Relaxed structures from a DFT study of the etch step *Ru + *F → RuF(g) (the Ru is an adatom, and takes F from the terrace) on Ru(10-10) with 1.1 F per nm² on its terrace

They can include metastable forms and reference structures, such as a clean host or a free molecule. Learned potentials proposed many of the starting structures, and made any amorphous part.

A slab (FRu65), relaxed in r2SCAN+rVV10 with the first 32 atoms held:
66
Lattice="10.788 0 0 -5.394 8.5036 0 0 0 22.5" pbc="T T F"
Ru 0 1.063 6
Ru 2.697 1.063 6
Ru 5.394 1.063 6
Ru 8.091 1.063 6
Ru -2.697 5.315 6
Ru 0 5.315 6
Ru 2.697 5.315 6
Ru 5.394 5.315 6
Ru -1.349 3.189 6.779
Ru 1.349 3.189 6.779
Ru 4.046 3.189 6.779
Ru 6.743 3.189 6.779
Ru -4.045 7.441 6.779
Ru -1.348 7.441 6.779
Ru 1.349 7.441 6.779
Ru 4.046 7.441 6.779
Ru 1.349 1.063 8.336
Ru 4.045 1.063 8.336
Ru 6.743 1.063 8.336
Ru 9.44 1.063 8.336
Ru -1.349 5.315 8.336
Ru 1.349 5.315 8.336
Ru 4.046 5.315 8.336
Ru 6.743 5.315 8.336
Ru 0 3.189 9.114
Ru 2.697 3.189 9.114
Ru 5.394 3.189 9.114
Ru 8.091 3.189 9.114
Ru -2.697 7.441 9.114
Ru 0 7.441 9.114
Ru 2.697 7.441 9.114
Ru 5.394 7.441 9.114
Ru 0.002 1.061 10.709
Ru 2.695 1.065 10.7
Ru 5.395 1.057 10.708
Ru 8.09 1.056 10.702
Ru -2.698 5.321 10.719
Ru -0.018 5.32 10.671
Ru 2.696 5.316 10.676
Ru 5.418 5.316 10.676
Ru -1.349 3.18 11.473
Ru 1.342 3.201 11.468
Ru 4.051 3.206 11.458
Ru 6.744 3.183 11.479
Ru -4.048 7.445 11.48
Ru -1.349 7.445 11.482
Ru 1.348 7.427 11.462
Ru 4.05 7.427 11.474
Ru 6.742 1.027 13.017
Ru 9.428 1.05 13.021
Ru 1.365 1.058 13.017
Ru 4.034 1.098 12.995
Ru -1.336 5.292 12.992
Ru 1.326 5.334 13.015
Ru 4.066 5.314 13.01
Ru 6.739 5.332 13.011
Ru 0.001 3.177 13.706
Ru 2.693 3.238 13.721
Ru 5.399 3.176 13.704
Ru 8.088 3.183 13.677
Ru 2.717 7.399 13.738
Ru 5.374 7.45 13.726
Ru -2.665 7.45 13.734
Ru -0.037 7.455 13.775
Ru 2.694 5.3 15.112
F -1.359 7.439 15.407

A slab (FRu65, net moment 6 μB), relaxed in r2SCAN+rVV10 with the first 32 atoms held:
66
Lattice="10.788 0 0 -5.394 8.5036 0 0 0 22.5" pbc="T T F"
Ru 0 1.063 6
Ru 2.697 1.063 6
Ru 5.394 1.063 6
Ru 8.091 1.063 6
Ru -2.697 5.315 6
Ru 0 5.315 6
Ru 2.697 5.315 6
Ru 5.394 5.315 6
Ru -1.349 3.189 6.779
Ru 1.349 3.189 6.779
Ru 4.046 3.189 6.779
Ru 6.743 3.189 6.779
Ru -4.045 7.441 6.779
Ru -1.348 7.441 6.779
Ru 1.349 7.441 6.779
Ru 4.046 7.441 6.779
Ru 1.349 1.063 8.336
Ru 4.045 1.063 8.336
Ru 6.743 1.063 8.336
Ru 9.44 1.063 8.336
Ru -1.349 5.315 8.336
Ru 1.349 5.315 8.336
Ru 4.046 5.315 8.336
Ru 6.743 5.315 8.336
Ru 0 3.189 9.114
Ru 2.697 3.189 9.114
Ru 5.394 3.189 9.114
Ru 8.091 3.189 9.114
Ru -2.697 7.441 9.114
Ru 0 7.441 9.114
Ru 2.697 7.441 9.114
Ru 5.394 7.441 9.114
Ru 0.003 1.06 10.706
Ru 2.694 1.066 10.7
Ru 5.396 1.057 10.704
Ru 8.089 1.055 10.702
Ru -2.698 5.321 10.717
Ru -0.016 5.32 10.672
Ru 2.695 5.317 10.675
Ru 5.416 5.317 10.675
Ru -1.348 3.18 11.472
Ru 1.341 3.201 11.469
Ru 4.052 3.206 11.458
Ru 6.743 3.184 11.478
Ru -4.047 7.444 11.48
Ru -1.349 7.445 11.479
Ru 1.345 7.427 11.467
Ru 4.05 7.428 11.476
Ru 6.741 1.031 13.012
Ru 1.361 1.063 13.012
Ru 4.037 1.098 12.989
Ru 9.431 1.05 13.015
Ru -1.339 5.293 12.986
Ru 1.325 5.333 13.021
Ru 4.066 5.314 13.011
Ru 6.741 5.33 13.006
Ru 0.002 3.182 13.708
Ru 2.695 3.216 13.719
Ru 5.399 3.182 13.708
Ru 8.088 3.188 13.682
Ru -2.666 7.447 13.737
Ru 2.716 7.416 13.737
Ru 5.374 7.445 13.728
Ru -0.035 7.453 13.773
Ru 2.708 5.296 15.12
F -1.364 7.43 15.407

A slab (FRu65, net moment 0.1 μB), relaxed in r2SCAN+rVV10 with the first 32 atoms held:
66
Lattice="10.788 0 0 -5.394 8.5036 0 0 0 22.5" pbc="T T F"
Ru 0 1.063 6
Ru 2.697 1.063 6
Ru 5.394 1.063 6
Ru 8.091 1.063 6
Ru -2.697 5.315 6
Ru 0 5.315 6
Ru 2.697 5.315 6
Ru 5.394 5.315 6
Ru -1.349 3.189 6.779
Ru 1.349 3.189 6.779
Ru 4.046 3.189 6.779
Ru 6.743 3.189 6.779
Ru -4.045 7.441 6.779
Ru -1.348 7.441 6.779
Ru 1.349 7.441 6.779
Ru 4.046 7.441 6.779
Ru 1.349 1.063 8.336
Ru 4.045 1.063 8.336
Ru 6.743 1.063 8.336
Ru 9.44 1.063 8.336
Ru -1.349 5.315 8.336
Ru 1.349 5.315 8.336
Ru 4.046 5.315 8.336
Ru 6.743 5.315 8.336
Ru 0 3.189 9.114
Ru 2.697 3.189 9.114
Ru 5.394 3.189 9.114
Ru 8.091 3.189 9.114
Ru -2.697 7.441 9.114
Ru 0 7.441 9.114
Ru 2.697 7.441 9.114
Ru 5.394 7.441 9.114
Ru 0.002 1.06 10.705
Ru 2.694 1.065 10.699
Ru 5.396 1.057 10.703
Ru 8.089 1.057 10.702
Ru -2.698 5.321 10.716
Ru -0.015 5.319 10.674
Ru 2.695 5.317 10.677
Ru 5.415 5.316 10.677
Ru -1.349 3.18 11.472
Ru 1.34 3.2 11.467
Ru 4.053 3.205 11.457
Ru 6.743 3.184 11.478
Ru -4.048 7.444 11.478
Ru -1.349 7.445 11.479
Ru 1.343 7.428 11.466
Ru 4.053 7.429 11.474
Ru 6.739 1.033 13.012
Ru 1.359 1.062 13.011
Ru 4.039 1.096 12.989
Ru 9.433 1.051 13.014
Ru -1.339 5.293 12.986
Ru 1.326 5.331 13.013
Ru 4.065 5.314 13.004
Ru 6.742 5.329 13.006
Ru 0.005 3.181 13.709
Ru 2.695 3.214 13.715
Ru 5.396 3.183 13.709
Ru 8.089 3.19 13.683
Ru -2.668 7.443 13.74
Ru 2.714 7.418 13.732
Ru 5.372 7.445 13.727
Ru -0.03 7.452 13.772
Ru 2.708 5.296 15.126
F -1.368 7.438 15.406

A slab (FRu65, net moment 0.6 μB), relaxed in r2SCAN+rVV10 with the first 32 atoms held:
66
Lattice="10.788 0 0 -5.394 8.5036 0 0 0 22.5" pbc="T T F"
Ru 0 1.063 6
Ru 2.697 1.063 6
Ru 5.394 1.063 6
Ru 8.091 1.063 6
Ru -2.697 5.315 6
Ru 0 5.315 6
Ru 2.697 5.315 6
Ru 5.394 5.315 6
Ru -1.349 3.189 6.779
Ru 1.349 3.189 6.779
Ru 4.046 3.189 6.779
Ru 6.743 3.189 6.779
Ru -4.045 7.441 6.779
Ru -1.348 7.441 6.779
Ru 1.349 7.441 6.779
Ru 4.046 7.441 6.779
Ru 1.349 1.063 8.336
Ru 4.045 1.063 8.336
Ru 6.743 1.063 8.336
Ru 9.44 1.063 8.336
Ru -1.349 5.315 8.336
Ru 1.349 5.315 8.336
Ru 4.046 5.315 8.336
Ru 6.743 5.315 8.336
Ru 0 3.189 9.114
Ru 2.697 3.189 9.114
Ru 5.394 3.189 9.114
Ru 8.091 3.189 9.114
Ru -2.697 7.441 9.114
Ru 0 7.441 9.114
Ru 2.697 7.441 9.114
Ru 5.394 7.441 9.114
Ru 0 1.063 10.705
Ru 2.697 1.07 10.699
Ru 5.394 1.063 10.706
Ru 8.091 1.057 10.699
Ru -2.697 5.315 10.718
Ru -0.024 5.314 10.665
Ru 2.697 5.315 10.681
Ru 5.418 5.314 10.665
Ru -1.348 3.184 11.476
Ru 1.343 3.206 11.468
Ru 4.051 3.206 11.467
Ru 6.742 3.184 11.477
Ru -4.046 7.446 11.477
Ru -1.349 7.446 11.476
Ru 1.343 7.424 11.468
Ru 4.051 7.424 11.468
Ru 6.752 1.049 13.011
Ru 9.43 1.05 13.011
Ru 1.358 1.077 13.011
Ru 4.036 1.077 13.011
Ru -1.336 5.315 13.003
Ru 1.321 5.315 13.022
Ru 4.074 5.315 13.021
Ru 6.73 5.315 13.004
Ru -0.004 3.176 13.716
Ru 2.697 3.23 13.723
Ru 5.399 3.174 13.717
Ru 8.09 3.19 13.69
Ru -2.698 7.44 13.69
Ru 2.697 7.4 13.724
Ru -0.004 7.452 13.716
Ru 5.399 7.454 13.717
Ru 2.695 5.315 15.122
F 2.69 5.311 16.98

A slab (FRu65), relaxed in r2SCAN+rVV10 with the first 32 atoms held:
66
Lattice="10.788 0 0 -5.394 8.5036 0 0 0 22.5" pbc="T T F"
Ru 0 1.063 6
Ru 2.697 1.063 6
Ru 5.394 1.063 6
Ru 8.091 1.063 6
Ru -2.697 5.315 6
Ru 0 5.315 6
Ru 2.697 5.315 6
Ru 5.394 5.315 6
Ru -1.349 3.189 6.779
Ru 1.349 3.189 6.779
Ru 4.046 3.189 6.779
Ru 6.743 3.189 6.779
Ru -4.045 7.441 6.779
Ru -1.348 7.441 6.779
Ru 1.349 7.441 6.779
Ru 4.046 7.441 6.779
Ru 1.349 1.063 8.336
Ru 4.045 1.063 8.336
Ru 6.743 1.063 8.336
Ru 9.44 1.063 8.336
Ru -1.349 5.315 8.336
Ru 1.349 5.315 8.336
Ru 4.046 5.315 8.336
Ru 6.743 5.315 8.336
Ru 0 3.189 9.114
Ru 2.697 3.189 9.114
Ru 5.394 3.189 9.114
Ru 8.091 3.189 9.114
Ru -2.697 7.441 9.114
Ru 0 7.441 9.114
Ru 2.697 7.441 9.114
Ru 5.394 7.441 9.114
Ru -0.002 1.061 10.701
Ru 2.698 1.066 10.701
Ru 5.393 1.066 10.701
Ru 8.093 1.061 10.701
Ru -2.695 5.317 10.704
Ru -0.002 5.317 10.704
Ru 2.697 5.306 10.69
Ru 5.394 5.306 10.69
Ru 4.046 3.188 11.44
Ru -1.349 3.185 11.474
Ru 1.339 3.186 11.455
Ru 6.752 3.186 11.455
Ru -4.047 7.444 11.474
Ru -1.348 7.444 11.476
Ru 1.35 7.444 11.474
Ru 4.045 7.439 11.477
Ru 1.347 1.06 13.015
Ru 4.045 1.078 13.01
Ru 6.744 1.06 13.015
Ru 9.44 1.06 13.013
Ru -1.348 5.313 13.015
Ru 1.326 5.317 13.006
Ru 4.046 5.323 12.954
Ru 6.765 5.317 13.006
Ru 0.009 3.183 13.695
Ru 8.082 3.183 13.695
Ru 2.698 7.429 13.717
Ru 5.393 7.429 13.717
Ru -2.688 7.452 13.693
Ru -0.009 7.452 13.693
Ru 2.641 3.21 13.76
Ru 5.45 3.21 13.76
Ru 4.045 4.414 15.23
F 4.045 5.043 16.984

A slab (FRu65, net moment 0.3 μB), relaxed in r2SCAN+rVV10 with the first 32 atoms held:
66
Lattice="10.788 0 0 -5.394 8.5036 0 0 0 22.5" pbc="T T F"
Ru 0 1.063 6
Ru 2.697 1.063 6
Ru 5.394 1.063 6
Ru 8.091 1.063 6
Ru -2.697 5.315 6
Ru 0 5.315 6
Ru 2.697 5.315 6
Ru 5.394 5.315 6
Ru -1.349 3.189 6.779
Ru 1.349 3.189 6.779
Ru 4.046 3.189 6.779
Ru 6.743 3.189 6.779
Ru -4.045 7.441 6.779
Ru -1.348 7.441 6.779
Ru 1.349 7.441 6.779
Ru 4.046 7.441 6.779
Ru 1.349 1.063 8.336
Ru 4.045 1.063 8.336
Ru 6.743 1.063 8.336
Ru 9.44 1.063 8.336
Ru -1.349 5.315 8.336
Ru 1.349 5.315 8.336
Ru 4.046 5.315 8.336
Ru 6.743 5.315 8.336
Ru 0 3.189 9.114
Ru 2.697 3.189 9.114
Ru 5.394 3.189 9.114
Ru 8.091 3.189 9.114
Ru -2.697 7.441 9.114
Ru 0 7.441 9.114
Ru 2.697 7.441 9.114
Ru 5.394 7.441 9.114
Ru -0.004 1.063 10.706
Ru 2.697 1.065 10.697
Ru 5.398 1.063 10.706
Ru 8.091 1.056 10.704
Ru -2.697 5.318 10.715
Ru -0.015 5.315 10.676
Ru 2.696 5.313 10.68
Ru 5.409 5.315 10.676
Ru -1.349 3.186 11.472
Ru 1.34 3.197 11.461
Ru 4.053 3.197 11.461
Ru 6.742 3.187 11.472
Ru -4.055 7.445 11.481
Ru -1.34 7.445 11.48
Ru 1.347 7.427 11.486
Ru 4.046 7.427 11.485
Ru 1.355 1.077 13.011
Ru 4.039 1.077 13.011
Ru 6.745 1.06 13.008
Ru 9.436 1.06 13.008
Ru -1.339 5.311 13.004
Ru 1.336 5.311 13.011
Ru 4.058 5.311 13.008
Ru 6.733 5.312 13.004
Ru 0.004 3.183 13.718
Ru 2.697 3.187 13.713
Ru 5.392 3.182 13.719
Ru 8.09 3.189 13.693
Ru -2.697 7.436 13.681
Ru -0.028 7.454 13.706
Ru 5.423 7.455 13.706
Ru 2.697 7.429 13.77
Ru 2.7 5.268 15.112
F 2.687 7.262 15.885
